| formula | symmetry | functional | remark | result |
|---|---|---|---|---|
| tetragonal ThCe₄N₅H₄ | I4̄ | r²SCAN | - | Ce local moment 0.22 μ_B |
| rhombohedral Na₆OCl₄ | R3̄c | r²SCAN | - | formation enthalpy -1.85 eV/atom |
| beta-Zn₂BaAs₂ | - | HSE06 with spin–orbit coupling | - | average electron effective mass 0.26 m_0 |
| α-MnMoO4-type CrVO4 | C2/m | r²SCAN+U | - | elastic constant C44 49.1 GPa; elastic constant C55 44.6 GPa; elastic constant C66 97.4 GPa; elastic constant C15 -9.9 GPa; elastic constant C25 -7.9 GPa; elastic constant C35 -9.7 GPa |
| rhombohedral Zn₉Ag₂Ca | R3̄m | r²SCAN | - | bare conduction-electron plasma energy Ep 3.86 eV; smallest principal value of unscreened ħω_p 3.67 eV; first (lowest) plasmon energy 11.31 eV; plasmonic quality factor −ε1/ε2 at 633 nm 0.23; absorptance averaged over the solar spectrum in the opaque limit 32 %; light transmittance τv of a 10 nm layer 15 % |
| monoclinic GaCaBaGeN | P2₁/m | r²SCAN | - | bulk modulus B 45 GPa |
| dhcp yttrium | P6₃/mmc | r²SCAN | - | wavelength of the dip in reflectivity 460 nm; R_min at the reflectivity dip 49 % |
| tetragonal BiTi₂Hf | P4/mmm | r²SCAN | - | small-sphere absorption in water over the 400–700 nm range 11 μm²/μm³; small-sphere absorption in water over the 700–1350 nm range 3.7 μm²/μm³ |
| orthorhombic CoPu₃ | Cmcm | r²SCAN | - | average QTAIM atomic volume of Pu 25.3 Å³; average QTAIM atomic volume of Co 18.1 Å³ |
| orthorhombic AgSrAsO₄ | Cmcm | r²SCAN | - | distance between the nearest arsenic and oxygen atoms 1.69 angstrom; distance between the nearest silver and oxygen atoms 2.31 angstrom; distance between the nearest strontium and oxygen atoms 2.48 angstrom |
| orthorhombic Zn₂Cu₃Sr₃ | Cmcm | r²SCAN | - | color coordinate L* 84; a* (CIELAB colour) -1; CIE 1976 b* coordinate 6; colour coordinate C* (CIELAB) 6 |
| monoclinic In₇Pt₄La₃ | C2/m | r²SCAN | - | DOS at EF 0.49 per eV per atom |
| orthorhombic Ga₂MnSbO₈ | Cmmm | r²SCAN+U | - | Mn spin moment magnitude (with SOC) 2.56 μ_B; net spin moment with SOC 2.00 μB per formula unit |
| Ta3SBr7 | Cm | r²SCAN+rVV10 | - | bulk modulus B 35 GPa |
| orthorhombic osmium tetrachloride (OsCl₄) | Cmmm | r²SCAN+rVV10 | - | net spin moment 0.00 μ_B/atom |
| monoclinic Sn₂RhSr₂ | C2/m | r²SCAN | metallic, and in good metals electrons carry most of the heat | B/G 2.32; longitudinal acoustic velocity 3.58 km/s; S-wave velocity VS 1.87 km/s; average acoustic velocity 2.09 km/s; θD 204 K; minimal lattice thermal conductivity (k_min) 0.43 W/(m·K) |